Simulation summary

Task: estimate the ωB97M-V//ωB97X-D3(BJ) result for the encounter complex of GeH$_4$ and SiH$_2$ preceding the gas-phase insertion that yields GeH$_3$SiH$_3$ (spin-zero state) (remark: not checked against measurements).
Answer: enthalpy at 298 K relative to the separated reactants -35.9 kJ/mol

Q: What does r2SCAN-D4//ωB97X-D3(BJ) give for the reactant complex of the gas-phase abstraction Pt(CH3)2(cod) + H → Pt(cyclo[CH2CH2CHCHCH2CHCHCH])(CH3)2 + H2 (doublet; cod: 1,5-cyclooctadiene) (remark: not checked against measurements)?
A: The enthalpy at 298 K relative to the separated reactants is -105.0 kJ/mol.

Q: What does r2SCAN-D4//ωB97X-D3(BJ) give for the post-reactive complex for Zn(C$_2$H$_5$)$_2$ + AlH$_3$ → ZnH(C$_2$H$_5$) + AlH$_2$(C$_2$H$_5$) (ligand exchange, gas phase) (spin-zero state) (remark: not checked against measurements)?
A: The enthalpy at 298 K relative to the separated reactants is -133.9 kJ/mol.

Q: What does ωB97M-V//ωB97X-D3(BJ) give for the association complex formed by WO$_2$Cl$_2$ and Zn(C$_2$H$_5$)$_2$ in the gas phase before they exchange ligands to yield WO$_2$(C$_2$H$_5$)Cl and Zn(C$_2$H$_5$)Cl (spin-zero state) (remark: not checked against measurements)?
A: The enthalpy at 298 K relative to the separated reactants is -22.5 kJ/mol.

Task: estimate the r2SCAN-D4//ωB97X-D3(BJ) result for the reactant complex of the gas-phase abstraction RhCl3 + SiCl3 → RhCl2 + SiCl4 (doublet) (remark: not checked against measurements; a ground state's spin is unsure).
Answer: enthalpy at 298 K relative to the separated reactants -278.4 kJ/mol

Q: What does ωB97M-V//ωB97X-D3(BJ) give for an intermediate of the gas-phase ligand exchange NbBr5 + BH3 → NbHBr4 + BH2Br (singlet, with both the old and the new bonds) (remark: not checked against measurements)?
A: The enthalpy at 298 K relative to the separated reactants is -75.1 kJ/mol.

Q: What does r2SCAN-D4//ωB97X-D3(BJ) give for an intermediate species in the vapor-phase reaction between PtCl2(CO)2 and SiH4 that yields Pt(SiH3)Cl(CO)2 and HCl (S = 0, has the new Pt–Si bond and the Pt–Cl bond to be cleaved, lacks the other reacting bonds) (remark: not checked against measurements)?
A: The enthalpy at 298 K relative to the separated reactants is 53.0 kJ/mol.

Q: What does PBE0-D3(BJ)//ωB97X-D3(BJ) give for the MoO$_2$Br$_2$···Si(OH)(OSiH$_3$)$_3$ precursor complex en route to MoO(OSi(OSiH$_3$)$_3$)(OH)Br$_2$ in the gas phase (singlet; second reactant: a molecular model of a lone silanol; surface modeled: silica) (remark: not checked against measurements)?
A: The enthalpy at 298 K relative to the separated reactants is -38.4 kJ/mol.

Q: What does PW6B95-D3(BJ)//ωB97X-D3(BJ) give for the product complex of the gas-phase protolysis Rh(cod)Cp + CH3OH → Rh(CH3O)(cod) + CpH (singlet; cod: 1,5-cyclooctadiene) (remark: not checked against measurements)?
A: The enthalpy at 298 K relative to the separated reactants is 88.6 kJ/mol.

Q: What does PW6B95-D3(BJ)//ωB97X-D3(BJ) give for the reactant complex of the gas-phase reaction Si(CH3)2(N(CH3)2)2 + SiH3NHSiH3 → Si(CH3)2(N(CH3)2)(N(SiH3)2) + HN(CH3)2 (singlet; second reactant: a molecular model of an imide bridge; surface modeled: silicon nitride) (remark: not checked against measurements)?
A: The enthalpy at 298 K relative to the separated reactants is -28.3 kJ/mol.

Task: estimate the ωB97M-V//ωB97X-D3(BJ) result for the reactant complex of the gas-phase reaction MoOF4 + B(OH)(OSiH3)2 → Mo(OB(OSiH3)2)(OH)F4 (singlet; second reactant: a molecular model of boron's hydroxyl; surface modeled: silica) (remark: not checked against measurements).
Answer: enthalpy at 298 K relative to the separated reactants -59.4 kJ/mol

Task: estimate the ωB97M-V//ωB97X-D3(BJ) result for the product complex of the gas-phase abstraction NbBr5 + CH3 → NbBr4 + CH3Br (doublet) (remark: not checked against measurements).
Answer: enthalpy at 298 K relative to the separated reactants -141.4 kJ/mol

Task: estimate the PW6B95-D3(BJ)//ωB97X-D3(BJ) result for the TaCl$_4$···SiH$_3$Cl product complex formed by gas-phase abstraction from TaCl$_5$ by SiH$_3$ (multiplicity = 2) (remark: not checked against measurements; strong spin-orbit coupling is left out).
Answer: enthalpy at 298 K relative to the separated reactants -121.0 kJ/mol

Q: What does PW6B95-D3(BJ)//ωB97X-D3(BJ) give for the gas-phase WOF$_4$ + SiH$_4$ silylation product complex before separation into WO(SiH$_3$)F$_3$ and HF (spin-zero state) (remark: not checked against measurements)?
A: The enthalpy at 298 K relative to the separated reactants is 97.8 kJ/mol.

Task: estimate the r2SCAN-D4//ωB97X-D3(BJ) result for the product complex of the gas-phase reaction SiCl(CH3)3 + Si(OH)3(Si(OH)3) → Si(CH3)3(Si(OH)3) + SiCl(OH)3 (singlet; second reactant: a molecular model of an oxygen vacancy, which is an Si-Si bond; surface modeled: silica) (remark: not checked against measurements).
Answer: enthalpy at 298 K relative to the separated reactants -43.0 kJ/mol

Task: estimate the PW6B95-D3(BJ)//ωB97X-D3(BJ) result for the association complex formed by SiH$_2$Cl$_2$ and Al(C$_2$H$_5$)$_3$ in the gas phase before they exchange ligands to yield SiHCl$_2$CH$_2$CH$_3$ and AlH(C$_2$H$_5$)$_2$ (spin-zero state) (remark: not checked against measurements).
Answer: enthalpy at 298 K relative to the separated reactants -28.9 kJ/mol